Calculated properties

formula & space group & theory & result \\
\hline
YGa6 (101) & No. 125 & r²SCAN & work function 4.0 eV \\
Tb2MnC4 & Ibam & r²SCAN & width of the hyperbolic range of photon energy 0.00 eV; chroma C* 1; lightness L* 70; redness a* -1; yellowness b* 1; least plasma energy over polarisations 1.38 eV \\
Sr4BiO7 & No. 4 & r²SCAN & energy of formation -2.3 eV/atom \\
Na2ZnSe2 & No. 72 & Boltzmann equation in r2SCAN+rVV10 & share of the lattice thermal conductivity that is tunnelling between modes at 300 K by the Boltzmann equation in r2SCAN 14.43 %; ratio of the best direction's lattice thermal conductivity to the worst's at 300 K by the Boltzmann equation in r2SCAN 1.48; lattice thermal conductivity in its worst direction at 300 K by the Boltzmann equation in r2SCAN 1.04 W/(m K); mean width of the phonons, as a share of their frequency, at 300 K by the Boltzmann equation in r2SCAN 5.19 %; mean lattice thermal conductivity at 300 K by the Boltzmann equation in r2SCAN 1.31 W/(m K) \\
chalcopyrite magnesium silicon arsenide (103) & - & r2SCAN+rVV10 & surface energy 1.0 J/m2 \\
Sc4In2O9 & No. 165 & HSE & theoretical band gap 5.4 eV \\
RbNa2TaO4 & No. 121 & r²SCAN & energy of formation -2.5 eV/atom \\
Si2BP & No. 122 & r²SCAN & lattice thermal conductivity along a at 300 K by the Boltzmann equation in r2SCAN 161.65 W/(m K); lattice thermal conductivity along b at 300 K by the Boltzmann equation in r2SCAN 161.65 W/(m K); lattice thermal conductivity along c at 300 K by the Boltzmann equation in r2SCAN 164.60 W/(m K); free path beyond which half of the heat is carried at 300 K by the Boltzmann equation in r2SCAN 461.5 nm; mean lattice thermal conductivity with one isotope of each element at 300 K by the Boltzmann equation in r2SCAN 173.37 W/(m K); share of the heat-carrying phonons' scattering that is by four-phonon collisions at 300 K by the Boltzmann equation in r2SCAN 4.0 % \\